crystal, space group, functional, result
monoclinic C7H16N2O4, P21, r2SCAN+rVV10, "electrons per atom (filled shells, C 2p) 2.6; band centre from the valence band top (filled shells, C 2p) -4.78 eV; electrons per atom (filled shells, H 1s) 0.6; band centre from the valence band top (filled shells, H 1s) -5.44 eV; electrons per atom (filled shells, O 2p) 4.7; band centre from the valence band top (filled shells, O 2p) -2.68 eV"
rhombohedral BiFeLa3, R3m, r2SCAN+rVV10, resistivity times mean free path along worst axis 13.8 ×10⁻¹⁶ Ω m²
monoclinic SnTiNaCl6, C2/c, DFT-HSE06, theoretical band gap 2.55 eV
orthorhombic potassium tetrahydridozincate, Pnma, DFT-r2SCAN, elastic constant (C11) 34.4 GPa; elastic constant (C12) 11.0 GPa; elastic constant (C13) 12.3 GPa; elastic constant (C22) 37.0 GPa; elastic constant (C23) 8.9 GPa; elastic constant (C33) 35.3 GPa